{"compound": "adsorbate-free W (110) facet", "system": "surface W atom (bonded to 10 W, and to Cl of the adsorbate; level with the adsorbate-free surface's top heavy atom; one of 2 alike) beside the adsorbed product of the step HfCl4 → HfCl3* + Cl*, adsorption density 0.88 nm⁻²", "method": "RPBE ΔSCF on r2SCAN+rVV10 geometries", "remark": "its lab check passed, but had no case like this; the product may have lower forms", "BE(W 4f7/2) relative to the Fermi edge with single-line experimental calibration [eV]": 31.23, "W 4f7/2 relative binding energy (substrate line set to zero) [eV]": -0.16}